At the r2SCAN level, H(i) in ZrZnGa2 (No. 131) shows a binding energy (BE) of one additional H atom of -0.89 eV, a relaxation volume of one H interstitial of 3.6 Å3 and a net spin moment change of the simulation cell after inserting one hydrogen atom of 0.00 μB. According to r2SCAN, H(i) in TaMoC2 (No. 194) has a binding energy (BE) of one additional H atom of -1.94 eV, a relaxation volume of one H interstitial of 2.5 Å3 and a net spin moment change of the simulation cell after inserting one hydrogen atom of 0.00 μB. According to r2SCAN+rVV10, H(i) in NbTe4 (No. 130) has a binding energy (BE) of one additional H atom of -0.94 eV, a relaxation volume of one H interstitial of 12.6 Å3 and a net spin moment change of the simulation cell after inserting one hydrogen atom of 0.00 μB. According to r2SCAN, H(i) in Mg4Co7Ge (No. 38) has a binding energy (BE) of one additional H atom of -0.06 eV, a relaxation volume of one H interstitial of 2.1 Å3, a net spin moment change of the simulation cell after inserting one hydrogen atom of -0.63 μB and a loss of net moment upon insertion of a single hydrogen atom of 0.63 μB. At the r2SCAN level, H(i) in YSn4 (No. 87) shows a binding energy (BE) of one additional H atom of -0.33 eV, a relaxation volume of one H interstitial of 5.8 Å3 and a net spin moment change of the simulation cell after inserting one hydrogen atom of 0.00 μB. At the r2SCAN level, H(i) in Ti2Ga5Ge (No. 115) shows a binding energy (BE) of one additional H atom of -0.88 eV, a relaxation volume of one H interstitial of 3.8 Å3 and a net spin moment change of the simulation cell after inserting one hydrogen atom of 0.00 μB. According to r2SCAN, H(i) in ReAlSi (No. 129) (remark: may include the filling of a band) has a binding energy (BE) of one additional H atom of -1.51 eV. At the r2SCAN level, H(i) in Ti3NbN4 (No. 139) (remark: in a cell of 16 atoms) shows a binding energy (BE) of one additional H atom of -2.25 eV and a relaxation volume of one H interstitial of 4.5 Å3. According to r2SCAN, H(i) in Zn17Zr17TaN36 (No. 8) has a binding energy (BE) of one additional H atom of 2.16 eV, a relaxation volume of one H interstitial of 0.3 Å3 and a net spin moment change of the simulation cell after inserting one hydrogen atom of 0.00 μB. At the r2SCAN level, H(i) in rutile-type SiO2 shows a binding energy (BE) of one additional H atom of -4.94 eV, a relaxation volume of one H interstitial of 3.4 Å3 and a net spin moment change of the simulation cell after inserting one hydrogen atom of 1 μB. According to r2SCAN, H(i) in YRu2P2 (No. 139) has a binding energy (BE) of one additional H atom of -0.84 eV, a relaxation volume of one H interstitial of 3.5 Å3 and a net spin moment change of the simulation cell after inserting one hydrogen atom of 0.00 μB. At the r2SCAN level, interstitial H in γ-Si3N4 (Fd-3m) (remark: in a cell of 28 atoms, may include the filling of a band) shows a binding energy (BE) of one additional H atom of -3.48 eV. According to r2SCAN, H(i) in TiNb3Al8 (No. 139) has a binding energy (BE) of one additional H atom of -0.32 eV, a relaxation volume of one H interstitial of 2.2 Å3 and a net spin moment change of the simulation cell after inserting one hydrogen atom of 0.00 μB. According to r2SCAN, interstitial H in Mg2Ti6C7 (Fm-3m) has a binding energy (BE) of one additional H atom of 1.12 eV, a relaxation volume of one H interstitial of -0.3 Å3 and a net spin moment change of the simulation cell after inserting one hydrogen atom of 0.01 μB. According to r2SCAN, interstitial H in MnP-type NiSi (Pnma) has a binding energy (BE) of one additional H atom of -1.03 eV and a relaxation volume of one H interstitial of 3.3 Å3. According to r2SCAN, interstitial H in Co2Ni3 (P4132) has a binding energy (BE) of one additional H atom of -0.19 eV, a relaxation volume of one H interstitial of 1.2 Å3, a net spin moment change of the simulation cell after inserting one hydrogen atom of -0.57 μB and a loss of net moment upon insertion of a single hydrogen atom of 0.57 μB. According to r2SCAN, H(i) in LiCo4P12 (No. 204) has a binding energy (BE) of one additional H atom of -0.33 eV, a relaxation volume of one H interstitial of 4.5 Å3 and a net spin moment change of the simulation cell after inserting one hydrogen atom of 0.00 μB. According to r2SCAN, H(i) in Sc8RuPd5CuAu (No. 129) has a binding energy (BE) of one additional H atom of 1.14 eV, a relaxation volume of one H interstitial of 0.7 Å3 and a net spin moment change of the simulation cell after inserting one hydrogen atom of -0.78 μB. According to r2SCAN, interstitial H in ErScNi (P-62m) (remark: 4f moments left out) has a binding energy (BE) of one additional H atom of 0.86 eV, a relaxation volume of one H interstitial of 1.4 Å3 and a net spin moment change of the simulation cell after inserting one hydrogen atom of 0.00 μB. According to r2SCAN+rVV10, interstitial H in Sc4Sb3Te (Cmmm) has a binding energy (BE) of one additional H atom of -0.77 eV, a relaxation volume of one H interstitial of 4.4 Å3 and a net spin moment change of the simulation cell after inserting one hydrogen atom of 0.00 μB. At the r2SCAN+rVV10 level, H(i) in MgSc7In8Te16 (No. 12) shows a binding energy (BE) of one additional H atom of -1.10 eV, a relaxation volume of one H interstitial of -9.1 Å3 and a net spin moment change of the simulation cell after inserting one hydrogen atom of 0.00 μB. According to r2SCAN, H(i) in D019 PuGa3 has a binding energy (BE) of one additional H atom of 0.00 eV, a relaxation volume of one H interstitial of 2.6 Å3 and a net spin moment change of the simulation cell after inserting one hydrogen atom of 0.18 μB. According to r2SCAN, H(i) in Sr15Ti16N32 (No. 99) has a binding energy (BE) of one additional H atom of 1.95 eV, a relaxation volume of one H interstitial of -2.9 Å3 and a net spin moment change of the simulation cell after inserting one hydrogen atom of -0.72 μB. According to r2SCAN, H(i) in Sc2AuIn (No. 123) has a binding energy (BE) of one additional H atom of 0.05 eV, a relaxation volume of one H interstitial of 1.3 Å3 and a net spin moment change of the simulation cell after inserting one hydrogen atom of 0.00 μB.